DFT results

- magnesium hexafluoroarsenate in P-1, calculated at 300 K: r2SCAN+rVV10 cubic forces at classical thermal displacements percent of harmonic 15, four phonon percent of heat carrying phonons scattering 22, tunnelling percent of conductivity 14